DFT results

r²SCAN run on Sc₃Zr₂Sb₃ (#193) finished: field gradient Vzz (Sc) = -2.11 ×10²¹ V/m², field gradient's asymmetry (Sc) = 0.24, quadrupole coupling size (Sc) = 11.2 MHz, highest NQR line (Sc) = 2.40 MHz, field gradient Vzz (Zr) = -0.63 ×10²¹ V/m², field gradient's asymmetry (Zr) = 0.00
r2SCAN+U run on CsTiW₂O₈ (#12) finished: electron density of states mass = 2.0 m_e, effective density of conduction states at 300 K = 6.8e+19 per cm³, distance to the next conduction band of its spin = 0.26 eV, hole mass = 24 m_e, hole density of states mass = 12 m_e, effective density of valence states at 300 K = 1.1e+21 per cm³
r2SCAN + spin-orbit coupling run on La₃AgSiSe₇ (#173) finished: valence spin splitting = 140 meV, valence spin splitting coefficient α = 0.63 eV Å, conduction spin splitting = 0.00 meV
r²SCAN run on Sr2Tc2Ge2N (C2/m) finished: plasma frequency = 2.86 eV, rms Fermi velocity = 3.83 ×10⁵ m/s, resistivity times mean free path = 24.1 ×10⁻¹⁶ Ω m², lowest plasma frequency = 1.85 eV, highest plasma frequency = 3.95 eV, resistivity times mean free path along best axis = 13.4 ×10⁻¹⁶ Ω m²
r2SCAN+rVV10 run on NaLiCa₂Cl₆ (#146) finished: quadrupole coupling size (Li) = 0.0086 MHz, highest NQR line (Li) = 0.0043 MHz
r2SCAN shifted to the HSE06 gap run on RbK₂Pb₂F₇ (#12) finished: refractive index at long wavelengths = 1.58, electronic permittivity = 2.49, refractive index at 589 nm = 1.60, birefringence at long wavelengths = 0.015, birefringence at 589 nm = 0.015, Abbe number = 34
r2SCAN+rVV10 run on C8H11N9O5 (P21/m) finished: nearest neighbours (N–N) = 1.32 Å, nearest neighbours (C–C) = 1.39 Å
r²SCAN run on Zr₃Ti (#59) finished: electrons per atom (filled shells, Zr 4d) = 3.2, band centre from the Fermi level (filled shells, Zr 4d) = -1.59 eV, electrons per atom (filled shells, Ti 3d) = 2.8, band centre from the Fermi level (filled shells, Ti 3d) = -1.27 eV